Calculated properties

According to CCSD(T)//ωB97X-D3(BJ), WF$_{5}$(NH$_{2}$) → WF$_{5}$ + NH$_{2}$ (gas phase) (remark: not checked against measurements) has a 0 K bond dissociation energy of 3.38 eV.